Compound	Symmetry	Case	Theory	Remark	Result
rubidium lithium selenide RbLiSe	P4/nmm	-1.2% uniaxial strain along [100]	PBEsol	-	lowest optical phonon at the zone centre (negative if imaginary) 68.37 cm⁻¹; mean electronic relative permittivity 4.220; long-wavelength refractive index (mean over directions) 2.054
CoPb2 intermetallic	C2/m	-	PET-OMat-S (machine-learned potential)	-	lowest optical phonon at the zone centre (negative if imaginary) 46.15 cm⁻¹
Al2TeS4	C2/m	-	rev-vdW-DF2	-	lowest optical phonon at the zone centre (negative if imaginary) 65.49 cm⁻¹
CoAu7	I4/mmm	-	PET-OMat-S (machine-learned potential)	not the ground state	lowest optical phonon at the zone centre (negative if imaginary) 51.88 cm⁻¹
SrNi2Ga2 intermetallic	P4/nmm	-	HSE06	-	lowest optical phonon at the zone centre (negative if imaginary) 54.98 cm⁻¹
BaPbGe2O6	Fm-3m	-	WC	-	lowest optical phonon at the zone centre (negative if imaginary) 39.21 cm⁻¹
methane (CH4)	I-43m	at 1.5 GPa	PET-MAD-S 1.6+D3(BJ) (machine-learned potential)	-	lowest optical phonon at the zone centre (negative if imaginary) 219.0 cm⁻¹
Cu2AuAl intermetallic	P4/mmm	-	SOGGA	-	lowest optical phonon at the zone centre (negative if imaginary) 138.6 cm⁻¹
zinc cadmium sulfide ZnCdS4	P21/c	-	PBEsol	-	lowest optical phonon at the zone centre (negative if imaginary) 52.72 cm⁻¹; mean electronic relative permittivity 8.672; long-wavelength refractive index (mean over directions) 2.945
Pd4Au5	I4/mmm	-	SevenNet-0 (machine-learned potential)	-	lowest optical phonon at the zone centre (negative if imaginary) 59.66 cm⁻¹
Pt5InGe	P4/mmm	-	MACE-MPA-0 (machine-learned potential)	-	lowest optical phonon at the zone centre (negative if imaginary) 61.53 cm⁻¹
Ag5SbO4Se	P4/nmm	-	MACE-MPA-0 (machine-learned potential)	-	lowest optical phonon at the zone centre (negative if imaginary) 22.39 cm⁻¹
niobium zinc aluminum carbide Nb4ZnAlC2	P-6m2	-	PET-OMat-S (machine-learned potential)	-	lowest optical phonon at the zone centre (negative if imaginary) 68.57 cm⁻¹
CsLiTlBi intermetallic	R3m	-	PBEsol	-	lowest optical phonon at the zone centre (negative if imaginary) 46.76 cm⁻¹
Ag7Ga intermetallic	Fmmm	-	HSE06	-	lowest optical phonon at the zone centre (negative if imaginary) 53.96 cm⁻¹
TiIr2Ni	I-4m2	-	SevenNet-0 (machine-learned potential)	-	lowest optical phonon at the zone centre (negative if imaginary) 113.0 cm⁻¹